Calculated properties

When Au substituting for Pt (site 2 of 4) in TiPtSi2 [Pm] (1 in 8) is calculated with DFT (r2SCAN), the D(E) averaged from about 0.4 eV below to about 0.4 eV above E_F is 0.499 states/eV per atom.
We ran DFT (PBEsol) on ZrSi2GeO8 [P2/m] and found that its ΔH_f is -2.61 eV per atom.
When indium antimonide-I(110) surface (slab thickness = 4.7 Å) is calculated with DFT (r2SCAN) (remark: doubtful: it includes the strain energy of another functional's geometry), the E_surf is 0.37 J m-2.
We ran DFT (PBEsol) on the (010) surface of HfO2 [Pca21] (10.0 Å film) and found that its E_vac − E_CBM is 3.55 eV. Experimentally, HfO2 (phase not stated) has an electron affinity of 2.5 eV.